Simulation summary

DFT (r2SCAN) gives Ga2IrSc in P2_1/m, No. 11 a minimum nearest-neighbour distance of 2.536 angstrom.
DFT (PBEsol) gives the MoNbW2(110) surface in Fm-3m, No. 225 (9.0 Å thick film) a work function Φ of 4.69 eV.
HSEsol gives the PtRu(110) surface in P4/nmm, No. 129 (7.6 Å thick film) (remark: doubtful: it includes the strain energy of another functional's geometry) a surface energy σ of 3.06 J/m2.
SCAN predicts that Ga4GeMg2N8Sn in Amm2, No. 38 has a CBM effective mass of 0.17 mₑ.
DFT (PBEsol) predicts that NiPd2Tl in P4/mmm, No. 123 has a near-Fermi-level density of states (DOS, window half-width ≈ 0.4 eV) of 1.082 states/eV per atom, a spin polarization around the Fermi energy of -31.32 % and a largest atomic spin magnetic moment of 0.418 μB.
DFT (PBEsol) gives the CaCu2S2(11-20) surface in P-3m1, No. 164 (11.5 Å thick film) a valence band maximum below the vacuum level of 3.98 eV.
hybrid DFT (HSE06) gives the MoNbO4(100) surface in I-4m2, No. 119 (7.9 Å thick film) a computed Eg of 0.00 eV.
DFT (r2SCAN) predicts that a germanium dopant on a titanium site (GeTi) in LiNbO3-type O3TiZn in R3c, No. 161 (site fraction 1/8) has a lattice parameter a of 5.085 angstrom, a length of lattice vector c of 13.66 angstrom, a doped-site bond distance d_avg, averaged over the 3 nearest neighbours of 1.865 angstrom and an atomic volume change ΔΩ/Ω0 of -0.988 %.
DFT (PBEsol) predicts that the CoFeNi3(110) surface in Cmcm, No. 63 (13.8 Å thick film) has a mean nearest-neighbour (NN) spacing of 2.415 angstrom, a slab thickness between the outermost nuclei of 13.22 angstrom and a minimum nearest-neighbour distance of 2.345 angstrom.
hybrid DFT (HSE06) predicts that a tellurium dopant on an iodine site (TeI) in AuIN2Sr4 in R-3m, No. 166 (site fraction 1/4) (remark: doubtful: a hybrid seldom loses a moment, so this one has probably kept a false state from its start) has a computed widest band gap in the vicinity of the Fermi level of 1.197 eV, a computed energy of the lowest unoccupied state relative to the highest occupied state of 0.000 eV, a total spin magnetic moment of the cell of 0.000 μB and a largest atomic spin magnetic moment of 0.000 μB.
DFT (r2SCAN) gives the IrSi3Th(100) surface in I4mm, No. 107 (4.2 Å thick film) a near-Fermi-level density of states (DOS, window half-width ≈ 0.2 eV) of 0.478 states/eV per atom.
BEEF-vdW gives an arsenic dopant on a sulfur site (AsS) (next to 1 Cu and 3 Sc) in CuS8Sc4Y in R3m, No. 160 (site fraction 1/16) (remark: doubtful: it includes the strain energy of another functional's geometry) a substitution energy of 2.71 eV.